[DFT-HSE06] Bi2SiO5 [#36]: theoretical minimum direct band gap = 4.02 eV, theoretical SOC-corrected band gap = 3.67 eV
[r2SCAN+rVV10] Li3MgAl2 [I41/amd]: heat of formation = -0.1 eV/atom
[r2SCAN+rVV10] Ge4SbSe5 [#71]: net magnetic moment μ = 0.0 μB per atom
[G0W0@r2SCAN (with r2SCAN's spin-orbit coupling added)] Ag2CdGeTe4 [#82]: theoretical G0W0+SOC direct band gap = 0.59 eV, theoretical offset of the smallest direct gap above the band gap in G0W0 with SOC = 0.00 eV
[DFT-r2SCAN] ThPd5Au2 [#139]: heat of formation = -0.6 eV/atom
[DFT-r2SCAN] Zr4SiC3 [#194], neutral v_C center, C-rich: formation energy E_f = 2.0 eV
[the study of adsorption in HSE06+D4 (starting from r2SCAN's structures)] Ti3Ni4Sb4(102) [#121]: chlorine adsorption energy E_ads at the HSE06-D4 level = -2.79 eV
[DFT-r2SCAN] RbB3O5 [P212121]: theoretical band gap Eg = 6.2 eV
[DFT-r2SCAN] Al2GeS [I-42d], face: (0 0 1): proportion of the equilibrium crystal habit covered by {001} faces = 3 %
[DFT-r2SCAN] β-FeB [Pnma]: density = 6.81 g cm⁻³, formation energy with respect to competing phases = 20 meV atom⁻¹, density of states at the Fermi energy = 0.42 per eV per atom [lab value: density = 6.71 g/cm³ (X-ray density)]
[DFT-HSE06] La24Ti7SbO48 [#8]: heat of formation = -3.4 eV/atom
[DFT-r2SCAN] ZrSnSe4 [#164]: ε∞ (r2SCAN) = 9.64